Crystal  Method  Remark  Adatom adsorption energy, E_ads = E(slab+atom) − E(slab) − E(atom) [eV]
isolated platinum adatom on the (0001) surface of ruthenium subjected to 3% tensile biaxial strain  r2SCAN+rVV10  this method missed its lab check on metal adatoms  -5.857
a single In adatom on Pt(100)  GGA-PBEsol  the same calculation in r2SCAN+rVV10 missed its lab check on metal adatoms  -4.730
lone W adatom on the Au-alloyed Mo(110) surface, with Au in 25% of top-layer sites  GGA-PBEsol  the same calculation in r2SCAN+rVV10 missed its lab check on metal adatoms; the adatom is metastable, as it's lower once it enters or rearranges the surface; the added element's arrangement is assumed  -7.366
a single W adatom on one layer of pseudomorphic Ir on Rh(111)  GGA-PBEsol  the same calculation in r2SCAN+rVV10 missed its lab check on metal adatoms; the added element's arrangement is assumed  -7.434
isolated aluminum adatom on the (111) surface of gold subjected to 1.5% tensile biaxial strain  GGA-PBEsol  the same calculation in r2SCAN+rVV10 missed its lab check on metal adatoms; the adatom is metastable, as it's lower once it enters or rearranges the surface  -3.838
one adsorbed Al atom on an Ag(100) substrate  GGA-PBEsol  the same calculation in r2SCAN+rVV10 missed its lab check on metal adatoms  -3.468
one adsorbed F atom on an Nb(100) substrate  GGA-PBEsol  not checked against measurements  -6.165
isolated W(ads) on biaxially strained Cu(110) (ε = −1.5%, compressive)  RPBE  the same calculation in r2SCAN+rVV10 missed its lab check on metal adatoms; the adatom is metastable, as it's lower once it enters or rearranges the surface; the adatom is partly embedded, or the surface buckles under it  -3.757